{"compound": "Y4BiSeS2", "space_group": "P2/m, #10", "method": "r²SCAN", "unscreened free-carrier plasma energy ħω_p [eV]": 3.25, "minimum unscreened ħω_p over polarizations [eV]": 2.58, "lowest-energy plasmon [eV]": 16.53, "solar absorptivity of the opaque material [%]": 54, "light transmittance τv of a 10 nm layer [%]": 52, "hyperbolic bandwidth [eV]": 0.01}
{"compound": "Ba2PtAg2", "space_group": "C2/m, #12", "method": "r²SCAN", "unscreened free-carrier plasma energy ħω_p [eV]": 2.80, "minimum unscreened ħω_p over polarizations [eV]": 2.45, "solar absorptivity of the opaque material [%]": 53, "light transmittance τv of a 10 nm layer [%]": 41, "hyperbolic bandwidth [eV]": 0.00, "interband ε2 averaged over 800–2500 nm": 20}